## oxygen vacancy near the HfO2/GaN(0001) interface, 3.3 Å into the amorphous HfO2 from interface 1, the Ga face, (0001), of GaN against HfO2, at a site bonded to 4 Hf, Fermi level at the VBM of GaN, against O2 molecules
r2SCAN results
remark: one site in one model; not converged with the cell's size; not checked against measurements
formation energy (charge 0): 6.68 eV
formation energy (charge -2): 12.87 eV

## β-Si3N4(0001) at a coverage of 6.0 Cl nm⁻² plus 6.0 NH nm⁻², etch step Cl2(g) → Cl (near the surface, with no covalent bond to it) + Cl (on the site's own Si), with the surface's Si-Cl parted, which frees Cl, where Cl isn't free, but shares its unpaired electron with Cl, 2.6 Å away (the first reaction of Cl2 near the Si-N back bond (to *N) of (*N)2(*NH)SiCl), 1.50 nm² cell
HSE06-D3(BJ)//r²SCAN+rVV10 with a CCSD(T) cluster correction results
remark: not checked against measurements
adsorption energy before reaction (negative if bound): -0.21 eV

## C1 W1 in P-6m2, tungsten-site osmium
PBEsol on r²SCAN geometries results
remark: not checked against measurements
solution energy (against bulk Os and bulk W): 1.05 eV

## Al1 Ni1 in Pm-3m, randomly distributed substitutional B on Al sites, 2.8 per 100 lattice sites, or 6% of the Al sites, atoms at rest, averaged over directions
r²SCAN + Kubo-Greenwood on PBEsol geometries results
remark: many defects may have changed form on relaxing
residual resistivity: 15.1 μΩ cm
residual resistivity per defect concentration: 5.3 μΩ cm per % of sites

## Al(C2H5)Cl* → AlCl* + C2H5* on D0₂₃ ZrAl3(110) (Al-terminated)
harmonic transition-state theory on RPBE//rev-vdW-DF2 results
log10 of the forward rate constant in s⁻¹ (200 °C): 7.8
log10 of the forward rate constant in s⁻¹ (300 °C): 8.6
log10 of the forward rate constant in s⁻¹ (400 °C): 9.1
log10 of the backward rate constant in s⁻¹ (300 °C, per site at unit coverages): 10.8

## clean (110) surface of tungsten, C atom (bonded to 3 H and C; one of 2 alike) of intact adsorbed SiMe3(NEt2), coverage 0.88 per nm²
r²SCAN on r²SCAN+rVV10 geometries results
remark: the hole is probably overscreened in this small cell; a charge-transfer final state, so the main line may lie higher
Bader charge of C (with the core hole, counting its charge): -1.11 e
adsorbate's gain of Bader electrons with the core hole (which overstates the charge transfer): 0.43

## HfZrO4 in Pc, S on O's site, on the O site with 2 Hf + 2 Zr neighbours at a mean 2.19 Å, net spin 1 μB at charge +5 and 0 μB at charge +4, in a metastable form at charge +5
HISS results
remark: it has rearranged away from the named sites; one charge is never the lowest (negative U); an unsure charge correction; a lower structure may be missing; such values missed their lab check
relaxation energy (charge +5, from the geometry of charge +4): 1.07 eV
Huang Rhys factor (charge +5, from the geometry of charge +4): 31
effective phonon energy (charge +5, along the +5/+4 configuration coordinate): 29 meV
relaxation energy (charge +4, from the geometry of charge +5): 1.32 eV
Huang Rhys factor (charge +4, from the geometry of charge +5): 37
effective phonon energy (charge +4, along the +5/+4 configuration coordinate): 31 meV

## amorphous CaMgSi2O6 network, reaction Ca-O + H2 → Ca-H + H-O of one molecule with one Ca-O bond, at one 2.36 Å bond picked as typical, with the attacked Ca bonded to 6 O, and the leaving O to 1 Si, 1 Mg and 1 Ca at angles of 104° and 129° to the bond, with the molecule beside it, before it reacts
r²SCAN+rVV10 results
remark: a learned potential made the glass
Bader charge of the attacked Ca: 1.66 e
Bader charge of the leaving O: -1.61 e
Bader charge of the molecule's attacking H: 0.02 e
Bader charge of the transferred H: -0.05 e

## single Nb atom adsorbed at an A-type, square-microfaceted step of Al(111)
r²SCAN+rVV10 results
remark: this method missed its lab check on metal adatoms; functionals disagree on its spin; one such structure, met by chance
adsorption energy from the free atom, once it has entered or rearranged the surface: -7.539 eV

## polar orthorhombic (Pca21) ZrO2 with S on 1.56% of the anion sites, stress-free, Zr32O63S cell, uniform polarization reversal with the polar and spacer layers swapping roles
r²SCAN+rVV10 results
remark: not checked against measurements; the saddle didn't fully converge; the band's highest image may be no saddle
switching barrier: 54.8 meV per formula unit

## amorphous Hf2Si2O5N2 network, reaction Si-N + HCl → Si-Cl + H-N of one molecule with one Si-N bond, at one 1.7 Å bond picked as typical, with the attacked Si bonded to 2 O and 2 N, and the leaving N to 3 Si at angles of 122° and 123° to the bond, in the product
r²SCAN+rVV10 results
remark: a learned potential made the glass; other bonds change too; the molecule splits at another bond first
distance from the attacked Si to the leaving N: 3.98 Å
distance from the attacked Si to the molecule's Cl: 2.10 Å
distance from the molecule's Cl to the transferred H: 1.87 Å
distance from the leaving N to the transferred H: 1.03 Å

## gaseous RuF4I
ωB97X-D3(BJ) results
dipole moment: 2.56 D

## clean (110) surface of GaAs, reaction Bi(CH3)3(g) → Bi(CH3)2* + CH3* (dissociative adsorption; Bi(CH3)2 goes to the As atom and CH3 to the Ga atom) at two bonded surface atoms (bare Ga and bare As), 1.35 nm² cell
transition-state theory on rev-vdW-DF2//r²SCAN+rVV10 results
remark: r2SCAN+rVV10 missed its lab check on barriers
log10 of the rate of crossing the barrier in s⁻¹ (from the gas at 1 Torr, per free site, 400 °C): -3.6
log10 of the rate of crossing the barrier in s⁻¹ (from the gas at 1 Torr, per free site, 550 °C): -2.8
log10 of the rate of crossing the barrier in s⁻¹ (from the gas at 1 Torr, per free site, 700 °C): -2.3
log10 of the rate constant of crossing the barrier in s⁻¹ (from the adsorbed state, 400 °C): 3.8
log10 of the rate constant of crossing the barrier in s⁻¹ (from the adsorbed state, 550 °C): 5.4
log10 of the rate constant of crossing the barrier in s⁻¹ (from the adsorbed state, 700 °C): 6.5

## amorphous indium-zinc oxide (2:1 In:Zn), O atom (neighbours Zn at 1.92 Å (which has 4 O), In at 2.07 Å (6 O), In at 2.09 Å (5 O)), defect-free, quenched sample 4, 1 eV broadening, energy scale calibrated to ZnO's measured peak
r²SCAN with a full core hole results
remark: such values missed their lab check; a learned potential made the glass
onset of the O K-edge absorption (where the cross-section reaches 0.25 Mb): 531.24 eV
centroid of the O K-edge absorption (over 528 to 548 eV): 538.41 eV
peak energy of the O K-edge absorption (1st of 3 peaks): 532.9 eV
peak energy of the O K-edge absorption (2nd of 3 peaks): 537.7 eV
peak energy of the O K-edge absorption (3rd of 3 peaks): 543.5 eV

## Ru(0001) surface with a 1/4 ML p(2×2) oxygen adlayer in hcp hollow sites, surface Ru atom (bonded to H and 9 Ru; 1.2 Å below the adsorbate-free surface's top heavy atom; one of 3 alike) beside intact adsorbed Hf(NEt2)4, coverage 0.57 per nm²
r²SCAN+rVV10 results
bond length Ru-H: 1.87 Å
shortest bond length Ru-Ru: 2.56 Å
longest bond length Ru-Ru: 2.72 Å

## amorphous SiO2 with 4.1 OH/nm², band of the bend of OH bonded to Si (mixed with the Si-O stretch of OH bonded to Si; the lower in wavenumber of 2 such; 2 modes per cell) at the reacting site after the step O-H* + SiMe3Cl → O-SiMe3* + HCl, 1.5 nm² cell
r²SCAN+rVV10 results
remark: one small patch, and a learned potential made the glass; the product may have lower forms
share of the named motion in the band: 41 %

## AgLaP2Se6 (monolayer, CuInP2S6-type), in a form that is antipolar, with alternate rows of cells reversed, on the polar form's lattice
PBEsol results
remark: not checked against measurements
energy relative to the polar form: 26.3 meV per 10-atom cell

## freestanding TiO2 thin film with (001) surfaces and 6 cation layers derived from the orthorhombic α-PbO2-type structure (Pbcn), indexed on a 4.5 × 5.5 × 4.9 Å cell, 2×1 cell, with 3 H2O taken up on each face per 50 Å² cell
PBEsol on r²SCAN+rVV10 geometries results
remark: the same calculation in r2SCAN+rVV10 missed its lab check
surface energy (mean of both faces, relative to the crystal and free H2O at 0 K): -0.04 J/m²
energy change from the bare film (per H2O taken up, negative if favorable): -1.286 eV

## Ge(100)-(2×1), with one SH and one H on each dimer, and every SH on the same side of the row, band of the Ge-S stretch of SH bonded to Ge (mixed with the Ge-S stretch of S bonded to Ge and Si; 2 modes per cell) at the reacting site after the step S-H* + SiMe3(NMe2) → S-SiMe3* + HNMe2, 1.3 nm² cell
rev-vdW-DF2 results
remark: the product may have lower forms
mean length of the stretching bonds: 2.267 Å

## Sn_Si near the SiO2/Si3N4 interface, 1.2 Å into the amorphous SiO2 from interface 2, at a site bonded to 1 N + 3 O
HSE06 results
remark: one site in one model
net spin moment (charge state -2): 0.00 μB
length of the Sn atom's shortest bond, to O (charge state -2): 2.069 Å
intrinsic atomic orbital (IAO) charge of the Sn atom (charge state -2): 0.86 e

## a single Fe adatom at an A step (with a square microfacet) of Pd(111)
transition-state theory on PBEsol results
remark: the same calculation in r2SCAN+rVV10 missed its lab check on barriers; the adatom is metastable, as it's lower once it enters or rearranges the surface
rate per path of hopping along the step's foot (25 °C): 52 s⁻¹
rate per path of hopping along the step's foot (100 °C): 8500 s⁻¹
rate per path of hopping along the step's foot (250 °C): 2.8e+06 s⁻¹
rate per path of hopping along the step's foot (400 °C): 7.1e+07 s⁻¹

## one carbon atom introduced into the amorphous Ti42C17N41 structure, in one cell, at the highest saddle of the easiest endless path, with nearby atoms N 2.03, Ti 2.05, Ti 2.08, Ti 2.10, Ti 2.21, N 2.27, Ti 2.30 Å away
r2SCAN results
remark: a learned potential made the glass
Bader charge of C: -1.25 e
rough partial volume of C: 6.3 Å³
largest displacement of a host atom (one of N): 0.96 Å

## SiH3CH3* → SiH2CH3* + H* on the Si-terminated tetragonal WSi2(112) surface with 4.0 N(CH3)2/nm² preadsorbed, 1.24 nm² cell
optB88-vdW//rev-vdW-DF2 results
remark: the same calculation in rev-vdW-DF2 missed its lab check on clean surfaces' barriers
activation barrier from the adsorbed reactant: 1.04 eV
reverse activation barrier from the separately adsorbed products: 1.60 eV
energy of the transition state relative to the gas-phase reactant: 0.64 eV

## hydroxylated wurtzite ZnO(0001) (5.6 bridging OH/nm²), surface Zn atom (bonded to 4 O; 1.1 Å below the adsorbate-free surface's top heavy atom; one of 3 alike) beside reacted AlCl3 (split into AlCl2 (on O and Zn) and Cl (on Zn)), coverage 0.92 per nm²
PBEsol ΔSCF on r²SCAN+rVV10 geometries results
remark: its lab check passed, but had no case like this; the slab has an unscreened polarization field; the slab's own field lowers the top's lines by roughly 0.2 eV against the substrate's; its calibration, in a metal, may not carry over; other products may be lower
core-level Zn 2p3/2 binding energy (from the vacuum level of the adsorbate-free surface, calibrated to one measured line): 1024.45 eV

## amorphous In-Ga-Zn oxide (In:Ga:Zn = 3:2:1), In atom (neighbours O at 2.07, 2.08, 2.15 and 2.26 Å; nearest metal Ga at 2.93 Å; 2.93 Å from the defect) at an O vacancy holding one H (charge 0; as H on metal; the missing O was bonded to 4 In; nearest metals In at 2.1 Å, In at 2.1 Å, In at 2.1 Å, In at 2.6 Å and In at 2.9 Å)
r2SCAN results
remark: not checked against measurements; a learned potential made the glass; it may ionize in a larger cell; this method's Ga and In couplings were 30 to 70% too small in two measured radicals; the isotropic part lacks core polarization; this form is never the stable one in HSE06
isotropic ¹¹⁵In hyperfine coupling: 1919 MHz
principal ¹¹⁵In hyperfine value (smallest in size): 1841 MHz
principal ¹¹⁵In hyperfine value (middle in size): 1846 MHz
principal ¹¹⁵In hyperfine value (largest in size): 2071 MHz

## AlEt3 adsorbed on bare AlN(10-10), coverage 1.08 per nm², intact
HSE06-D3//r²SCAN+rVV10 results
remark: not checked against measurements; partly dissociated, with a bond stretched by over 18%; counts from the monomer, though the vapour can be largely dimers; at best metastable, as a reacted form is lower in r2SCAN+rVV10
adsorption energy (negative if bound): -3.88 eV

## gaseous GeClBr3, name: tribromochlorogermane
binary-encounter-Bethe (BEB) theory on G0W0 levels//ωB97X-D3(BJ) results
remark: not checked against measurements
total electron-impact ionization cross section at 12 eV: 0.415 Å²
total electron-impact ionization cross section at 15 eV: 3.35 Å²
total electron-impact ionization cross section at 20 eV: 8.26 Å²
total electron-impact ionization cross section at 30 eV: 14.3 Å²
total electron-impact ionization cross section at 50 eV: 18.3 Å²
total electron-impact ionization cross section at 70 eV: 18.6 Å²

## Mo54Si36N10 with an amorphous structure, melt-quenched
LDA on PBEsol geometries results
remark: a learned potential made the glass
density of states at the Fermi level: 0.59 states/(eV atom)

## O4 Si1 Zr1 in I41/amd, oxygen-site fluorine next to a zirconium vacancy, charge 0, spin 1/2, about C1 symmetry, nucleus: Si with 4 O at 1.60 to 1.69 Å, 1.69 Å from the atom with the most spin
DD-PBE0 on HSE06 geometries results
remark: this charge is never the stable one
net spin on the atom (in its Voronoi cell): -0.005 electrons

## Cu substituting for Ta at the (11-22) twin boundary in WC-type TaN, one solute atom per 0.84 nm²
RPBE results
remark: not checked against measurements; the solute relaxes over 1 Å off that site
segregation energy from a substitutional site in bulk TaN (negative if bound) (most stable site): -2.10 eV

## amorphous indium-zinc oxide (5:1 In:Zn), O atom (bonded to 3 In and 1 Zn; 3.07 Å from the defect) at an O vacancy holding two H (charge 0; as two H on metals; the missing O was bonded to 3 In; nearest metals In at 1.8 Å, In at 2.2 Å, In at 2.3 Å, In at 3.1 Å and In at 3.3 Å)
HSE06 on r²SCAN geometries results
remark: such values missed their lab check; a learned potential made the glass; includes a lasting rearrangement of the glass; the sign means little, as η is near 1
quadrupole coupling C_Q of ¹⁷O: -3.04 MHz

## reaction MoH2Cp2* + H* → MoH2(Cp)* + CpH* on Si-terminated tetragonal MoSi2(112) precovered with 7.3 H per nm², 1.65 nm² cell
harmonic transition-state theory on optB88-vdW//rev-vdW-DF2 results
remark: the same calculation in rev-vdW-DF2 missed its lab check on clean surfaces' barriers; the surface itself rearranges; the path may rise further; only an estimate, as no saddle converged; may be too fast, as any rise to the separated fragments isn't counted
log10 of the forward rate constant in s⁻¹ (200 °C, per site at unit coverages): -4.9
log10 of the forward rate constant in s⁻¹ (300 °C, per site at unit coverages): -1.8
log10 of the forward rate constant in s⁻¹ (400 °C, per site at unit coverages): 0.3